{"formula": "W6Cu7", "sg": "R-3m, #166", "case": "+2% uniaxial strain parallel to [1-100]", "xc": "EAM (force field)", "energy relative to the unstrained cell [meV/atom]": 4.520, "uniaxial stress, positive in tension [GPa]": 5.250}
{"formula": "SiS", "sg": "Cmc21", "case": "+1.5% uniaxial strain along [100]", "xc": "r2SCAN+D3(BJ)", "energy relative to the unstrained cell [meV/atom]": 2.586, "uniaxial stress, positive in tension [GPa]": 2.501}
{"formula": "YZnSn", "sg": "P6_3/mmc, #194", "case": "ε_biax = +1% in the (0001) plane", "xc": "DFT-PBEsol", "remark": "doubtful", "energy relative to the unstrained cell [meV/atom]": 1.982}
{"formula": "CaGe4O9", "sg": "C2, #5", "case": "ε_biax = -0.5% in the (010) plane", "xc": "DFT-PBEsol", "energy relative to the unstrained cell [meV/atom]": 0.484, "mean in-plane stress, positive in tension [GPa]": -1.057}